{"compound": "AgCsSe₃U", "space_group": "Cmcm, orthorhombic", "system": "(110) surface plane, film thickness 4.0 Å", "method": "DFT (PBEsol)", "mean distance to the nearest neighbour [Å]": 2.678, "distance between the film's outermost nuclei [Å]": 2.590, "shortest distance between two atoms [Å]": 2.475}
{"compound": "Cs2N3Br", "space_group": "P4/mbm", "system": "(100) surface, 6.3 Å film", "method": "HSE06 hybrid DFT", "mean distance to the nearest neighbour [Å]": 2.226, "distance between the film's outermost nuclei [Å]": 4.582, "shortest distance between two atoms [Å]": 1.162}
{"compound": "Br₂CaHg", "space_group": "R3̄m, rhombohedral", "system": "(112̄0) surface plane, film thickness 8.3 Å", "method": "HSE06 hybrid DFT", "mean distance to the nearest neighbour [Å]": 2.982, "distance between the film's outermost nuclei [Å]": 6.733, "shortest distance between two atoms [Å]": 2.739}
{"compound": "Pd5SnTe2", "space_group": "I4/mmm", "system": "sheet, 1 layer", "method": "r2SCAN+D3(BJ)", "mean distance to the nearest neighbour [Å]": 2.683, "height between the outermost atoms [Å]": 7.369, "lattice constant a [Å]": 4.010}
{"compound": "HfO₄Zr", "space_group": "I4₁/amd, tetragonal", "system": "(110) surface plane, film thickness 7.1 Å", "method": "HSE06 hybrid DFT", "mean distance to the nearest neighbour [Å]": 2.021, "distance between the film's outermost nuclei [Å]": 5.553, "shortest distance between two atoms [Å]": 1.992}
{"compound": "MnNi₂", "system": "(001)-oriented film, ~11 Å thick ({100} of the parent cubic lattice), outermost Mn replaced by Fe", "method": "DFT (PBEsol)", "mean distance to the nearest neighbour [Å]": 2.438, "height between the outermost atoms [Å]": 8.862, "distance from a replaced site to the nearest atom of the rest of the film [Å]": 2.443}
{"compound": "RbCrF6", "space_group": "R-3", "system": "(11-20) surface, 3.8 Å film", "method": "DFT (PBEsol)", "mean distance to the nearest neighbour [Å]": 1.902, "distance between the film's outermost nuclei [Å]": 2.487, "shortest distance between two atoms [Å]": 1.761}
{"compound": "RuSeTe", "space_group": "P213", "system": "(001) surface, 6.2 Å film", "method": "HSE06 hybrid DFT", "mean distance to the nearest neighbour [Å]": 2.465, "distance between the film's outermost nuclei [Å]": 4.614, "shortest distance between two atoms [Å]": 2.396}
{"compound": "AuBiCuIn", "space_group": "P3m1, trigonal", "system": "(112̄0) surface plane, film thickness 6.5 Å", "method": "r2SCAN meta-GGA", "mean distance to the nearest neighbour [Å]": 2.656, "distance between the film's outermost nuclei [Å]": 4.633, "shortest distance between two atoms [Å]": 2.591}
{"compound": "AsHfRh", "system": "(101̄0)-oriented film, ca. 11 Å thick, in the ordered crystal's own setting, outermost Hf sites occupied by Ti", "method": "DFT (PBEsol)", "mean distance to the nearest neighbour [Å]": 2.527, "height between the outermost atoms [Å]": 9.870, "distance from a replaced site to the nearest atom of the rest of the film [Å]": 2.511}
{"compound": "CoCu₂Ni₃", "space_group": "P4mm, tetragonal", "system": "(110) surface plane, film thickness 5.2 Å", "method": "r2SCAN meta-GGA", "mean distance to the nearest neighbour [Å]": 2.425, "distance between the film's outermost nuclei [Å]": 3.508, "shortest distance between two atoms [Å]": 2.376}
{"compound": "BaGeIrSn", "space_group": "P4/nmm, tetragonal", "system": "(100) surface plane, film thickness 6.3 Å", "method": "r2SCAN meta-GGA", "mean distance to the nearest neighbour [Å]": 2.761, "distance between the film's outermost nuclei [Å]": 5.501, "shortest distance between two atoms [Å]": 2.408}
{"compound": "AlGa₂O₆Sc", "space_group": "C2/c, monoclinic", "system": "(001) surface plane, film thickness 5.2 Å", "method": "HSE06 hybrid DFT", "mean distance to the nearest neighbour [Å]": 1.823, "distance between the film's outermost nuclei [Å]": 4.844, "shortest distance between two atoms [Å]": 1.786}
{"compound": "BaIn₆Pt₄", "space_group": "I4̄2m, tetragonal", "system": "(001) surface plane, film thickness 10.0 Å", "method": "r2SCAN meta-GGA", "mean distance to the nearest neighbour [Å]": 2.727, "distance between the film's outermost nuclei [Å]": 9.196, "shortest distance between two atoms [Å]": 2.605}
{"compound": "MnRu₃V₂", "space_group": "P4/mmm, tetragonal", "system": "(101) surface plane, film thickness 8.5 Å", "method": "r2SCAN meta-GGA", "remark": "not the ground state", "mean distance to the nearest neighbour [Å]": 2.497, "distance between the film's outermost nuclei [Å]": 7.406, "shortest distance between two atoms [Å]": 2.303}
{"compound": "InNi₂PdSb", "space_group": "P3m1, trigonal", "system": "(112̄0) surface plane, film thickness 4.2 Å", "method": "r2SCAN meta-GGA", "mean distance to the nearest neighbour [Å]": 2.535, "distance between the film's outermost nuclei [Å]": 2.491, "shortest distance between two atoms [Å]": 2.487}
{"compound": "HfPt₂S₆", "space_group": "R3̄, rhombohedral", "system": "2D sheet, N = 2 layers", "method": "HSE06+D3", "mean distance to the nearest neighbour [Å]": 2.403, "height between the outermost atoms [Å]": 8.689, "mean spacing of the layers [Å]": 5.936}
{"compound": "Na2Li2SrP2", "space_group": "R-3m", "system": "(11-20) surface, 6.6 Å film", "method": "HSE06 hybrid DFT", "mean distance to the nearest neighbour [Å]": 2.651, "distance between the film's outermost nuclei [Å]": 5.404, "shortest distance between two atoms [Å]": 2.370}
{"compound": "Al₃In₂P₅", "space_group": "R3m, rhombohedral", "system": "(112̄0) surface plane, film thickness 8.0 Å", "method": "r2SCAN meta-GGA", "mean distance to the nearest neighbour [Å]": 2.386, "distance between the film's outermost nuclei [Å]": 6.874, "shortest distance between two atoms [Å]": 2.307}
{"compound": "LaNiSnSi", "space_group": "Cmcm", "system": "(001) surface, 6.5 Å film", "method": "r2SCAN meta-GGA", "mean distance to the nearest neighbour [Å]": 2.583, "distance between the film's outermost nuclei [Å]": 4.935, "shortest distance between two atoms [Å]": 2.233}
{"compound": "CoPtZn₂", "space_group": "Fm3̄m, cubic", "system": "(110) surface plane, film thickness 8.3 Å", "method": "r2SCAN meta-GGA", "mean distance to the nearest neighbour [Å]": 2.556, "distance between the film's outermost nuclei [Å]": 6.743, "shortest distance between two atoms [Å]": 2.542}
{"compound": "AgInTe₃Zr", "space_group": "P2₁/m, monoclinic", "system": "(010) surface plane, film thickness 4.1 Å", "method": "DFT (PBEsol)", "mean distance to the nearest neighbour [Å]": 2.753, "distance between the film's outermost nuclei [Å]": 3.662, "shortest distance between two atoms [Å]": 2.696}
{"compound": "AuBaSn", "system": "(112̄0)-oriented film, around 12 angstroms thick, outermost tin swapped out for silicon", "method": "DFT (PBEsol)", "mean distance to the nearest neighbour [Å]": 2.830, "height between the outermost atoms [Å]": 9.647, "distance from a replaced site to the nearest atom of the rest of the film [Å]": 2.430}
{"compound": "ZrNb3C3", "space_group": "R3m", "system": "(11-20) surface, 6.3 Å film", "method": "r2SCAN meta-GGA", "mean distance to the nearest neighbour [Å]": 2.089, "distance between the film's outermost nuclei [Å]": 5.098, "shortest distance between two atoms [Å]": 1.998}
{"compound": "CoMnNi₂Pt₂", "space_group": "P2/m, monoclinic", "system": "(001) surface plane, film thickness 6.3 Å", "method": "r2SCAN meta-GGA", "mean distance to the nearest neighbour [Å]": 2.558, "distance between the film's outermost nuclei [Å]": 4.179, "shortest distance between two atoms [Å]": 2.547}
{"compound": "LuO₆ScY₂", "space_group": "P6̄m2, hexagonal", "system": "(112̄0) surface plane, film thickness 7.2 Å", "method": "HSE06 hybrid DFT", "mean distance to the nearest neighbour [Å]": 2.081, "distance between the film's outermost nuclei [Å]": 5.626, "shortest distance between two atoms [Å]": 1.932}
{"compound": "IrB", "space_group": "Pnma", "system": "(010) surface, 7.7 Å film", "method": "DFT (PBEsol)", "mean distance to the nearest neighbour [Å]": 2.063, "distance between the film's outermost nuclei [Å]": 5.650, "shortest distance between two atoms [Å]": 2.037}
{"compound": "B₂Co₂Mg", "space_group": "I4/mmm, tetragonal", "system": "(100) surface plane, film thickness 6.9 Å", "method": "r2SCAN meta-GGA", "mean distance to the nearest neighbour [Å]": 2.043, "distance between the film's outermost nuclei [Å]": 5.177, "shortest distance between two atoms [Å]": 1.748}
{"compound": "Fe₃Pd₅", "space_group": "P4/mmm, tetragonal", "system": "(110) surface plane, film thickness 7.6 Å", "method": "DFT (PBEsol)", "mean distance to the nearest neighbour [Å]": 2.545, "distance between the film's outermost nuclei [Å]": 5.796, "shortest distance between two atoms [Å]": 2.490}
{"compound": "TiVZn₄", "space_group": "P4/mmm, tetragonal", "system": "(110) surface plane, film thickness 5.8 Å", "method": "DFT (PBEsol)", "mean distance to the nearest neighbour [Å]": 2.552, "distance between the film's outermost nuclei [Å]": 4.042, "shortest distance between two atoms [Å]": 2.376}
{"compound": "CoNi₂Pt", "space_group": "P4mm, tetragonal", "system": "(110) surface plane, film thickness 7.4 Å", "method": "DFT (PBEsol)", "mean distance to the nearest neighbour [Å]": 2.399, "distance between the film's outermost nuclei [Å]": 5.663, "shortest distance between two atoms [Å]": 2.309}
{"compound": "GaO₃Sc", "space_group": "P6₃/mmc, hexagonal", "system": "(101̄0) surface plane, film thickness 11.4 Å", "method": "DFT (PBEsol)", "mean distance to the nearest neighbour [Å]": 1.969, "distance between the film's outermost nuclei [Å]": 10.32, "shortest distance between two atoms [Å]": 1.899}